According to DFT-PBEsol, monoclinic Ag2Br3IK6 (space group C2) has a mean atomic volume of 38 A^3/atom.